1. LuAsS2 (Cm): DFT (LDA) calculated E_gap 1.11 eV
2. tetragonal HfZr2NbN4 (I4/mmm): DFT-PBEsol calculated E_gap 0.00 eV
3. ScAgZnAl (F-43m), +1% biaxial strain in the (001) plane: DFT-HSE06 calculated E_gap 0.00 eV
4. monoclinic Li2CdSiS3Te (Cm): DFT-PBEsol calculated E_gap 1.63 eV
5. tetragonal WAl4 (I4/m): HISS+SOC calculated E_gap 0.00 eV
6. tetragonal zirconium oxide (P42/nmc): PBE0 calculated E_gap 6.48 eV; vs lab value: band gap 5.8 eV (tetragonal)
7. MgCu2SiSe4 (Pmn21), +2.25% shear strain between [010] and [100]: B3LYP calculated E_gap 2.46 eV
8. CuAlGaS3Br (Cm): DFT-HSE06 calculated E_gap 2.49 eV
9. orthorhombic Au2Pt (Immm), same cell size and shape as Rh2Pt: DFT-HSE06 calculated E_gap 0.00 eV
10. WMo3Se4Te4 (P3m1): revPBE0+SOC calculated E_gap 1.14 eV
11. L12 Pt3Ga (Pm-3m): sX-LDA calculated E_gap 0.00 eV
12. cubic Li3Te (Pm-3m): DFT-HSE06 calculated E_gap 0.00 eV
13. monoclinic In3GaSe2S2 (Cm), 3 GPa: HSE06+D3(BJ) calculated E_gap 1.39 eV
14. rhombohedral CaScTeSe (R3m), same cell size and shape as CaYTeSe: rev-vdW-DF2 calculated E_gap 0.00 eV
15. rhombohedral NaAg2ScCl6 (R-3), under uniaxial strain of +1% in the [1-100] direction: DD-r2SCANH (remark: doubtful: differences from other cells or methods may come from unequal k-meshes, smearings or other settings) calculated E_gap 6.02 eV
16. A15 V3Au (Pm-3n): SG4 calculated E_gap 0.00 eV; vs lab value: band gap 0 eV (A15, a metal, no gap)
17. orthorhombic Cd2HgS2Te (Imm2), +3% biaxial strain parallel to (010), zero out-of-plane strain: DFT-HSE06 calculated E_gap 0.81 eV
18. rhombohedral HgCdSe2 (R3m): HSE12s calculated E_gap 0.57 eV
19. tetragonal KInTe2 (I4/mcm), same cell size and shape as TlInTe2: DFT-HSE06 calculated E_gap 1.62 eV
20. trigonal BaLaZn2Ga2 (P-3m1): DFT-r2SCAN calculated E_gap 0.00 eV
21. tetragonal FrCsAt2 (P4/mmm): DFT-HSE06 calculated E_gap 3.54 eV
22. Y6InBiO2 (Fm-3m), +0.5% uniaxial strain along [110]: DFT (LDA) calculated E_gap 0.00 eV
23. HfZrPtSe6 (P3m1), +0.5% biaxial strain in the (0001) plane: DFT-HSE06 calculated E_gap 0.56 eV
24. cubic Be3HgTe4 (P-43m), +3% biaxial strain parallel to (110), zero out-of-plane strain: DFT-HSE06 calculated E_gap 1.69 eV
25. rhombohedral Pb3CdS2Se2 (R3m): DFT-HSE06 calculated E_gap 1.00 eV
26. orthorhombic La3TaO7 (C2221): DFT-r2SCAN calculated E_gap 4.17 eV; vs lab value: La3TaO7 (orthorhombic weberite, Cmcm): band gap 4.6 eV
27. rhombohedral ZnGaPS (R3m): DFT-HSE06 calculated E_gap 2.78 eV
28. Al2BP2As (I-4m2): DFT-HSE06 calculated E_gap 1.49 eV
29. trigonal CsHgInF6 (P312): MS-B86bl calculated E_gap 3.32 eV
30. Sc4As3Se (Pm-3m): HSE12s calculated E_gap 0.00 eV
31. orthorhombic AgHS (Aem2), biaxially strained by -0.75% in the (100) plane: LC-ωPBE calculated E_gap 7.96 eV
32. Mg2La3Zn (Cmmm): HISS calculated E_gap 0.00 eV